Calculated properties

compound, symmetry, system, functional, remark, result
triclinic CaGe2O5, -, -, DD-RSH-CAM, -, theoretical max. energy gap near EF 6.495 eV; theoretical gap between the highest occupied and lowest unoccupied levels 6.495 eV
triclinic VHf2NbC4, P-1, "B_C (next to 3 Hf, 1 Nb and 2 V), 1 in 16", DFT-r2SCAN, -, DOS within ~0.4 eV of EF 0.364 states/eV per atom
orthorhombic SrPd12, Immm, "V_Pd^× (site 1 of 3), 26-atom cell, Pd-rich", DFT-PBEsol, -, E_f 1.3 eV
orthorhombic CaHOF(100) surface, Pmn21, 8.8 Å film, r2SCAN+rVV10, -, surface formation energy 1.0 J/m^2
Rb2LiCdF6, Fm-3m, "Na substituting for Li, 1 in 4", r2SCAN+D4, -, substitution energy 0.4 eV
tetragonal Sc3HfCu2, P4/mmm, "V_Sc^× (8-fold site), 24-atom cell", DFT-r2SCAN, -, DOS within ~0.4 eV of EF 0.915 states/eV per atom
monoclinic Sr2SbAsO6, C2/m, -, DFT-HSE06, doubtful, direction-averaged hole mass mh (harmonic mean) 0.689 m_e
tetragonal Y2CoZn, P4/mmm, "Co_Zn^×, 32-atom cell, from the pure elements", SOGGA, doubtful: it includes the strain energy of another functional's geometry, E_f 1.1 eV
As2O3, -, "Ge_As (site 2 of 2) in a sheet, 1 in 8", DFT-HSE06, -, substitution energy 0.6 eV
monoclinic ordered Mg0.4Zn0.6S0.2Se0.8(010) surface, Cm, 8.1 Å film, HSEsol, -, ionization potential 6.7 eV
tetragonal Mg4ScRh5(110) surface, P4/mmm, 6.6 Å film, r2SCAN+SOC, doubtful: it includes the strain energy of another functional's geometry, surface formation energy 1.8 J/m^2
hexagonal RhZn2Al6, P-62m, -, PBEsol+DMFT, -, theoretical band gap Eg 0.0 eV
hexagonal YPd2Si, P63/mmc, "Pd_i^×, 32-atom cell, from the pure elements", PET-MAD-S 1.6 (machine-learned potential), -, E_f -0.5 eV
In2GeSiO7, Cm, -, DFT-HSE06, -, a 6.640 Å; b lattice parameter 8.750 Å; length of lattice vector c 4.835 Å
SnAu, Pm-3m, "(110) surface, 9.9 Å film", MS0, -, DOS within ~0.2 eV of EF 0.430 states/eV per atom
orthorhombic CaAg2Ga(100) surface, Pnma, 3.9 Å film, DFT-r2SCAN, -, mean nearest-neighbor separation 2.705 Å; film thickness (nucleus to nucleus) 2.963 Å; closest atom–atom distance 2.610 Å